DFT results

Q: What does HSE03 give for a freestanding sheet of ordered GaSe₀.₅S₀.₅ (in-plane ε_xx = ε_yy = +1%)?
A: The calculated energy band gap is 2.88 eV.

Q: What does HSE06@PBE give for cubic ordered Na₀.₇₅Rb₀.₂₅F (space group No. 221)?
A: The calculated energy band gap is 6.75 eV.

Q: What does PET-OMat-S (machine-learned potential) give for tetragonal In₂Tl₂IClBr₂ (space group No. 99)?
A: The mean atomic volume is 35.3 Å3/atom.

Q: What does PET-MAD-S 1.6 (machine-learned potential) give for trigonal Ge₂Pb₉C (space group No. 156)?
A: The isotropic shear modulus μ (Hill approximation) is 9.54 GPa, the E_VRH is 26.27 GPa, the C11 is 44.81 GPa, the C12 is 26.70 GPa, the C13 is 31.53 GPa and the C33 is 54.37 GPa.

Task: estimate the AM05 result for monoclinic Ni₅Pd₃ (space group No. 6).
Answer: magnetic moment per atom 0.54 μB per atom

Q: What does HSE06@PBE give for monoclinic CdLi₃Na₃Br₈ (space group No. 12) (under biaxial strain of +1.5% in the (100) plane)?
A: The calculated energy band gap is 4.48 eV.

Task: estimate the PBEsol result for monoclinic HfBaGe₂Cl (space group No. 9) (-2.4% strain applied along the [100] axis).
Answer: DOS near E_F (about ±0.2 eV) 0.472 states/eV per atom, strain energy per atom 2.954 meV per atom and tension-positive uniaxial stress -1.234 GPa

Q: What does LDA give for tetragonal ordered HgBr₀.₅I₀.₅ (space group No. 107) (under biaxial strain of +2% in the (110) plane)?
A: The m_e* is 0.25 m0.

Task: estimate the LDA result for monoclinic Al₆Cu₄IrRu (space group No. 10).
Answer: mean atomic volume 13.6 Å3/atom

Q: What does GFN1-xTB (tight binding) give for tetragonal Pb₄CdSe₅ (space group No. 119)?
A: The lowest zone-centre optic mode frequency (negative when imaginary) is -32.63 1/cm.

Q: What does LDA give for orthorhombic TiZrCa₂O₆ (space group No. 38) (fixed Pb₂ZrTiO₆ cell)?
A: The calculated minimum direct band gap is 2.779 eV.

Q: What does MACE-MPA-0 (machine-learned potential) give for tetragonal Ru₂PbSrO₆ (space group No. 121) (remark: without LO-TO splitting)?
A: The highest phonon wavenumber at q = 0 (without LO–TO splitting) is 557 1/cm.

Q: What does PBE give for CsGaSeTe (space group Fmmm)?
A: The hole effective mass m_h* harmonically averaged over directions is 0.534 m0.

Task: estimate the PBE result for orthorhombic Os₂B₃C (space group No. 31) (at 12 GPa).
Answer: DOS near E_F (about ±0.4 eV) 0.362 states/eV per atom

Q: What does MACE-MPA-0 (machine-learned potential) give for hexagonal InSc₂ (space group No. 194) (+1% biaxial strain in (11-20), no Poisson relaxation)?
A: The strain energy per atom is 2.126 meV per atom and the mean in-plane stress σ_∥ (positive = tensile) is 1.425 GPa.

Q: What does HSE06@PBE give for tetragonal BiCsO₂ (space group No. 99)?
A: The calculated minimum direct band gap is 2.861 eV.